MnGe3S4 (space group Pmmm, orthorhombic); MS2 (remark: not the ground state); largest spin moment on one atom 4.386 μB
Sr2RuAuZn6 (space group C2/m); WC; energy of formation -0.11 eV/atom
C3H9ClSn (space group P2_1/m, monoclinic), at 1 GPa; HSE06+D3 (remark: doubtful); hole mass (harmonic mean over directions) 2.761 m_e
NbV4Ni (space group F-43m, cubic); DFT (PBEsol); density of states within about 0.2 eV of the Fermi level 1.378 states/eV per atom; shear modulus (Hill average) 57.67 GPa; Young's modulus (Hill average) 156.6 GPa; elastic constant C11 252.3 GPa; elastic constant C12 148.9 GPa; elastic constant C44 62.04 GPa